A Ge atom (bonded to 2 Si of the surface) of reacted GeCl4 (split into Ge (on Si) and 4 × Cl (on Ti)) on bare C54-TiSi2(001) (coverage 0.64 per nm²) was studied in RPBE ΔSCF on r2SCAN+rVV10 geometries (remark: its lab check passed, but had no case like this; the thin slab distorts; the surface is metastable, as it has a lower form; a 3p hole stands in for the 3d one; other products may be lower), where its core-level Ge 3d5/2 binding energy (from the Fermi level, calibrated to one measured line) equals 29.11 eV. Within HSE06 ΔSCF on r2SCAN+rVV10 geometries, a surface Ge atom (bonded to 3 Ge, and to O of the adsorbate; 0.6 Å below the adsorbate-free surface's top heavy atom) beside intact adsorbed Si(OEt)4 on clean Ge(100)-p(2×2) with buckled dimers (coverage 0.78 × 10¹⁴ cm⁻²) (remark: its lab check passed, but had no case like this; a 3p hole stands in for the 3d one) is found to have a core-level Ge 3d5/2 binding energy (from the vacuum level of the adsorbate-free surface, calibrated to one measured line) of 34.40 eV and a core-level Ge 3d5/2 binding-energy shift (relative to the substrate's own line) of 0.58 eV.